DFT results

When the reaction SiH2Cl2 → SiH2Cl* + Cl* (dissociative adsorption) on bare wurtzite ZnO(10-10) (1.34 nm² cell) is calculated with r²SCAN+rVV10 (remark: the path is probably at a poor site), the length of the new Si-O bond in the product is 1.64 Å and the length of the new Cl-Zn bond in the product is 2.29 Å.

We ran transition-state theory on r²SCAN+rVV10 on a single Sn adatom on monolayer 1T-ZrS2 (remark: this method missed its lab check on barriers; may depend on the cell and k-mesh) and found that its rate per path of hopping in the easiest direction (25 °C) is 49000 s⁻¹, its rate per path of hopping in the easiest direction (100 °C) is 1.7e+06 s⁻¹, its rate per path of hopping in the easiest direction (250 °C) is 9.9e+07 s⁻¹ and its rate per path of hopping in the easiest direction (400 °C) is 9.4e+08 s⁻¹.

When the etch reaction BaF2(s) + HCOOH(g) → BaF(HCOO)(g) + HF(g) of BaF2 bulk (space group Fm-3m) is calculated with HSE06-D3(BJ)//r²SCAN+rVV10 (remark: only r2SCAN+rVV10 has a lab check's verdict), the overall reaction energy per atom removed is 3.74 eV.

When the reaction Ru(C2H5)Cp(CO)2* → Ru(cyclo[CCHCHCHCH])(C2H5)(CO)2* + H* on Ru(0001) precovered with 7.5 NH per nm² (1.59 nm² cell) is calculated with RPBE//rev-vdW-DF2 (remark: the layer has a lower arrangement that the search missed), the energy of the transition state relative to the gas-phase reactant is 1.88 eV and the energy of the transition state less that on the clean surface, both relative to the gas is 1.74 eV.

We ran PBEsol ΔSCF on r²SCAN+rVV10 geometries on a Hf atom (bonded to 4 N, and to O of the surface) of intact adsorbed Hf(NMe2)4 on La2O3(0001) (hexagonal phase, clean surface) (coverage 0.83 per nm²) (remark: its lab check passed, but had no case like this; its calibration, in a metal, may not carry over; a little less sure, as it converged slowly; less sure for a transition metal in a compound) and found that its core-level Hf 4f7/2 binding energy (from the vacuum level of the adsorbate-free surface, calibrated to one measured line) is 19.60 eV.

We ran r²SCAN+rVV10 on the reaction N-H* + SiCl4 → N-SiCl3* + HCl (first ligand exchange) on AlN(10-10), outermost Al atoms each bonded to one NH2, outermost N atoms each bonded to one H (0.93 nm² cell) (remark: this method missed its lab check on barriers; the saddle may be that of another motion) and found that its activation barrier (from the adsorbed state) is 0.55 eV, its transition-state energy (relative to the separated reactants) is -0.47 eV, its reverse barrier (from an intermediate) is 0.52 eV and its overall barrier (largest rise from any state to a later one, desorption included) is 0.84 eV.

When an extra Ni atom in amorphous Al2SiO5 (charge 0, mean over cells) is calculated with HSE06 on r²SCAN geometries (remark: not checked against measurements; a learned potential made the glass), the barrier to migrate 10 Å from its lowest site is 1.68 eV.

When the reaction H2S(g) → SH* + H* (dissociative adsorption) at the two atoms of one dimer (bare Ge and bare Ge) on clean Ge(001)-2×1 (2.56 nm² cell) is calculated with r²SCAN+rVV10, the length of the new S-Ge bond in the product is 2.25 Å and the length of the new H-Ge bond in the product is 1.54 Å.

When the protolytic elimination of HF from Hf(OH)3F + H2O to form Hf(OH)4 in the gas phase is calculated with PBE0-D3(BJ)//ωB97X-D3(BJ) (remark: the same calculation in ωB97M-V missed its lab check on transition metals' reaction enthalpies), the reaction enthalpy at 298 K is 55.5 kJ/mol.

When S-site-doped 2H-MoS2 (P63/mmc) with an atomic ratio Br/(S + Br) of 1.56% (5.8×10²⁰ cm⁻³) (bulk layered crystal, periodic array of neutral dopants, at the undoped r2SCAN+rVV10 lattice, site symmetry m, no spin-orbit coupling) is calculated with r²SCAN on r²SCAN+rVV10 geometries (remark: not checked against measurements; another form is close in energy, and other methods may prefer it; one dopant per cell can't show mixed charge states), the number of free carriers per dopant in the host's bands is 0.00.

When a free-standing (011) film of 8 cation layers cut from polar orthorhombic (Pca21) Hf0.5Zr0.5O2 (polar axis c, Hf and Zr in alternate planes, with 2 × (F⁻ added on the positive face and O replaced by F on the negative face) per 37 Å² cell) is calculated with one-shot HSE06 on r²SCAN+rVV10 orbitals and geometries (remark: not checked against measurements), the energy of the crystal that it was cut from relative to the bulk monoclinic (P21/c) phase is 66.1 meV per cation.

We ran r²SCAN on a Ga atom (neighbours O at 1.84, 1.84 and 1.85 Å; H at 1.63 Å; nearest metal In at 3.04 Å; 1.63 Å from the defect) at an O vacancy holding one H (charge +1; as H on metal; the missing O was bonded to 1 In, 2 Ga and 1 Zn; nearest metals Ga at 1.9 Å, In at 2.4 Å, Zn at 2.5 Å, Ga at 2.6 Å and Ga at 3.5 Å) in amorphous 3:2:1 indium-gallium-zinc oxide (remark: not checked against measurements; a learned potential made the glass; without the cell's charged background, about 0.2 eV higher per unit of positive charge; with the core hole its sign may differ) and found that its initial-state Ga 1s binding-energy shift (relative to its element's mean in the defect-free film) is 0.54 eV and its initial-state Ga 1s binding-energy shift (relative to the same atom without the defect) is 0.38 eV.